- rubidium lead chloride (RbPb₂Cl₅) (space group P2₁/c): B3LYP calculated minimum direct band gap 4.88 eV; vs expt.: band gap 4.83 eV (monoclinic)